{"compound": "Mo Σ7 (321)[-111] symmetric tilt GB (bcc) containing Au", "system": "substituted for the most compressed Mo atom, one solute atom per 0.93 nm² of grain boundary", "method": "r²SCAN", "remark": "this method missed its lab check", "segregation energy from a substitutional site in bulk Mo (negative if bound) [eV]": -1.05}